Crystal  Case  Functional  Remark  Rigid separation energy of neutral SiCl from the surface (no atoms relaxed) [eV]
pristine Si(100) in the p(2×2) buckled-dimer reconstruction after an uptake of 5.1 Cl atoms nm⁻²  recoil ejection of SiCl from the surface, kick along the outward normal to the group SiCl as a whole, which has 3 Si-Si bonds to the surface and whose Si lies 1.94 Å below the highest atom, 1.18 nm² cell at 0 K  PBEsol on r2SCAN geometries  the same calculation in r2SCAN missed its lab check on differences between elements' cohesive energies  6.04